Calculated properties

Formula	Space group	Case	Functional	Remark	ΔE_sub [eV]
zinc-blende ZnSe	F-43m	Ge substituting for Zn, 1 in 16	r2SCAN+D3(BJ)	-	2.4
TiPdGe	P31m	Ta substituting for Ti, 1 in 9	DFT-r2SCAN	-	0.9
CaIrP	P2_13	substitutional cobalt on the iridium site, 1/8 substitution	AM05	doubtful: it includes the strain energy of another functional's geometry	0.5
CaZn3Ga	I4mm	substitutional indium on the gallium site, 1/5 substitution	r2SCAN+SOC	-	0.3
CoPtNi2Al4	P4mm	Ir substituting for Co, 1 in 4	PET-OMat-S (machine-learned potential)	-	-0.7
Hg2Ge2P3As	C2	substitutional silicon on the phosphorus site (site 2 of 2), 1/12 substitution	DFT-PBEsol	-	0.8
Si	Ia-3	substitutional cobalt dopant, 1/64 substitution	SevenNet-l3i5 (machine-learned potential)	-	-0.4
perovskite ZnGeO3	Pnma	substitutional molybdenum on the germanium site, 1/8 substitution	r2SCAN+D3(BJ)-ATM	-	-0.1
InGa3Se4	Pmm2	substitutional phosphorus on the selenium site (site 2 of 4), 1/16 substitution	r2SCAN+rVV10	doubtful: it includes the strain energy of another functional's geometry	1.7
rhombohedral Bi	-	substitutional lead dopant, 1/32 substitution	PBEsol+SOC	doubtful: it includes the strain energy of another functional's geometry	0.4
InAl3N4	Cmmm	Cd substituting for In, 1 in 4	DFT-HSE06	doubtful: it includes the strain energy of another functional's geometry	2.5
Au	-	substitutional iridium dopant, 1/27 substitution	DFT (LDA)	doubtful: it includes the strain energy of another functional's geometry	1.1
Ta4Pt5Ge5	P1	substitutional silicon on the germanium site (9-fold site), 1/10 substitution	DFT-PBEsol	doubtful: it relaxed to a cell whose proportions differ from the given one's by over 8%	-0.2
Al2CS	P-4m2	In substituting for Al, 1 in 16	revTPSS	doubtful: it includes the strain energy of another functional's geometry	1.7
Ba2BiSbO6	C2/m	Ge substituting for Bi, 1 in 4	DFT-HSE06	-	0.6
Sr2ZnTeO6	C2/m	substitutional indium on the zinc site, 1/4 substitution	DFT-PBEsol	-	0.4